Q: What does r2SCAN with semicore states give for a Ga atom (bonded to 4 O at 1.81 to 1.88 Å) in amorphous InGaZnO4 of low density (5.53 g/cm³) (defect-free, quenched sample 6) (remark: such values missed their lab check; a learned potential made the glass; the sign means little, as η is near 1)?
A: The quadrupole coupling C_Q of ⁷¹Ga is -8.3 MHz.